Crystal & Symmetry & Case & measured & Functional & E_vac − EF [eV] \\
\hline
hexagonal Ni5Ca(0001) & No. 191 & 3 Ni termination above CaNi2 & - & r²SCAN & 4.6 \\
tetragonal Ga2Rh4FeY(100) & No. 123 & YRh2Ga termination above FeRh2Ga & - & r²SCAN & 3.7 \\
tetragonal Cr3Si4(101) & No. 139 & Si termination above Cr, Si, Cr, Si and Cr & - & r²SCAN & 4.7 \\
Nowotny–Juza lithium zinc nitride(311) & - & half a layer of Li termination above Zn & - & r²SCAN & 3.6 \\
hexagonal PdNiP(10-10) & No. 189 & Pd termination above P & - & r²SCAN & 4.9 \\
tetragonal CuZrSiP(100) & No. 129 & CuZrSiP termination above CuZrSiP & - & r²SCAN & 4.6 \\
Cr3Si-type SnMo3(100) & - & half a layer of Mo termination above Mo2Sn & - & r²SCAN & 4.3 \\
Nb2GaC & R3m & (0001) surface, ending in Nb over C & - & r²SCAN & 4.7 \\
hexagonal tungsten silicide(10-10) & - & half a layer of Si termination above W & WSi2 (I4/mmm): work function = 4.62 eV & r²SCAN & 4.6 \\
Zr2VMo3 & R-3m & (01-12) surface, ending in VMo over Zr & - & r²SCAN & 3.6 \\
rhombohedral AlFe3C(01-12) & No. 166 & half a layer of Fe termination above FeAlC & - & r²SCAN & 4.4 \\
hexagonal NiCo5(10-11) & No. 189 & Co termination above Co, Co and Ni & - & r²SCAN & 4.3 \\
tetragonal Pt2LaGe2(101) & No. 129 & half a layer of La termination above PtGe & - & r²SCAN & 3.1 \\
tetragonal Ti3B2(110) & No. 127 & Ti termination above B & - & r²SCAN & 3.6 \\
cubic Pt2Y(111) & No. 227 & Y termination above Pt & - & r²SCAN & 3.8 \\
orthorhombic ZnNi2Tb2(011) & No. 71 & half a layer of Zn termination above Ni & - & r²SCAN & 3.6 \\
hexagonal Y2PTe(10-11) & No. 194 & half a layer of P termination above Te & - & r²SCAN+rVV10 & 3.9 \\
Cu6Sn5 & C2/c & (102) surface, ending in Sn over Cu6Sn3 & - & r²SCAN & 4.5 \\
tetragonal Ta3ZrC4(100) & No. 139 & Ta3ZrC4 termination above Ta3ZrC4 & - & r²SCAN & 3.3 \\
monoclinic VTi2C2(010) & No. 12 & VTi2C2 termination above VTi2C2 & - & r²SCAN & 4.0 \\
cubic Zn3Zr3N(110) & No. 227 & Zr2Zn3N termination above Zn & - & r²SCAN & 3.5 \\
trigonal Al2Ga2ScLa(0001) & No. 164 & La termination above GaAl & - & r²SCAN & 2.8 \\
tetragonal Rh2LaSi2(001) & No. 139 & La termination above Si & - & r²SCAN & 2.5 \\
C40 chromium disilicide(10-10) & No. 180 & half a layer of Cr termination above 2 Si & CrSi2 (P6222): work function = 3.9 eV (approximate mid-value of reported values) & r²SCAN & 4.1 \\
YMnRuSi2 & I-4m2 & (103) surface, ending in Mn over Si & - & r²SCAN & 3.7 \\
monoclinic In4Cu2Ba14N7(001) & No. 10 & half a layer of In termination above In & - & r²SCAN+rVV10 & 2.9 \\
hexagonal Nb3NiS6(10-11) & No. 182 & S termination above Nb, S, S, Nb, S, S, Nb, S and Ni & - & r²SCAN & 4.6 \\
Mn5GaSe8 & F-43m & (111) surface, ending in Mn over Ga & - & r²SCAN & 4.1 \\
PdSn2 & I41/acd & (101) surface, ending in Sn over 2 Sn & - & r²SCAN & 4.4 \\
Hf3ZrBN3 & Pm-3m & (110) surface, ending in half a plane of Hf2N2 over HfZrBN & - & r²SCAN & 2.6 \\
cubic AgPd4Ca(111) & No. 216 & half a layer of Ag termination above Pd & - & r²SCAN & 3.9 \\
cubic Al2Pd(110) & No. 225 & Al2Pd termination above Al2Pd & - & r²SCAN & 4.6 \\